DFT results

formula & space group & case & functional & result \\
\hline
SrCaAg & I4mm & (100) surface, 3.8 Å film & r2SCAN & mean nearest-neighbor separation 3.089 Å; distance between the top and bottom atomic planes of the slab 3.523 Å; minimum atomic pair distance r_min 2.990 Å \\
ordered Hf0.6Ti0.4S2 & - & two-dimensional crystal & HISS & E_vac − E_VBM 7.2 eV \\
RhClI2 & C2/m & - & rVV10 & volume per atom 30 A^3/atom \\
Cu2BeSiTe4 & I-42m & Cd substituting for Cu (CdCu), 12.5% Cd & HSE06 & calculated largest energy gap near the Fermi level 0.568 eV; calculated ε(lowest unoccupied) − ε(highest occupied) 0.000 eV \\